First-principles data

| Compound | System | Functional | Remark | Gibbs free energy increase at 25 °C between the two points that define the ωB97M-V barrier [kJ/mol] |
|---|---|---|---|---|
| breaking of the Si-O bond in a cluster model of SiGe, SiH(GeH<sub>3</sub>)<sub>2</sub>-OH, on reaction with HF in the aqueous phase | explicit solvation by 3 further H2O, 1 mol dm⁻³ etchant, by an associative mechanism | B3LYP-D4/C-PCM | this method missed its lab check | 65.8 |